L12 AgCu<sub>3</sub> (111) surface, d<sub>slab</sub> = 6.4 Å | TM (remark: doubtful: it includes the strain energy of another functional's geometry) | surface energy: 1.68 J/m²
Hf<sub>2</sub>IrAl<sub>3</sub> (10-10) surface (space group P6<sub>3</sub>/mmc), d<sub>slab</sub> = 4.5 Å | PBEsol | surface energy: 1.92 J/m²
V5Ir (space group Cmmm), (010) surface, 18.7 Å film | PBEsol | surface energy: 3.36 J/m²
HfZr<sub>4</sub>CN<sub>4</sub> (010) surface (space group Imm2), d<sub>slab</sub> = 9.1 Å | r2SCAN | surface energy: 1.60 J/m²
BaCo<sub>2</sub>Ge<sub>2</sub> (100) surface (space group I4/mmm), d<sub>slab</sub> = 4.0 Å | r2SCAN (remark: doubtful: it includes the strain energy of another functional's geometry) | surface energy: 1.18 J/m²
TiSi2-type TiGe<sub>2</sub> (001) surface, d<sub>slab</sub> = 4.4 Å | WC (remark: doubtful: it includes the strain energy of another functional's geometry) | surface energy: 1.54 J/m²
AuBiAs (space group P213), (001) surface, 13.1 Å film | PET-MAD-S 1.6 (machine-learned potential) | surface energy: 0.47 J/m²
VCo<sub>6</sub>Ge<sub>6</sub> (10-11) surface (space group P6/mmm), d<sub>slab</sub> = 3.7 Å | PET-OMat-S (machine-learned potential) | surface energy: 1.33 J/m²
ordered Cd<sub>0.5</sub>Zn<sub>0.5</sub>Se (100) surface (space group Pmn2<sub>1</sub>), d<sub>slab</sub> = 4.1 Å | r2SCAN | surface energy: 0.29 J/m²
Ta3W2C5 (space group Immm), (010) surface, 6.6 Å film | PET-OMAD-S (machine-learned potential) | surface energy: 1.45 J/m²
Ti2GaC MAX phase (space group P63/mmc), (10-10) surface, 7.9 Å film | HSE06 (remark: doubtful: it includes the strain energy of another functional's geometry) | surface energy: 2.80 J/m²
Ir<sub>5</sub>Al<sub>6</sub> (001) surface (space group Immm), d<sub>slab</sub> = 6.3 Å | PBEsol | surface energy: 1.99 J/m²